Simulation summary

| Crystal | Space group | System | Functional | Isotropic ¹⁷O HFCC [MHz] | A_dip(¹⁷O) (A∥ = A_iso + 2A_dip) [MHz] | ¹⁷O NQCC [MHz] | Spin-up minus spin-down electron count in the atom's Voronoi cell [electrons] |
|---|---|---|---|---|---|---|---|
| alpha-quartz SiO2 | No. 154 | complex of interstitial Na and a S substitutional on O, charge 0, spin 1/2, about C1 symmetry, nucleus: O with 2 Si at 1.61 Å, 3.63 Å from the atom with the most spin | PBEsol on HSE06 geometries | -9.86 | -1.13 | -5.08 | 0.025 |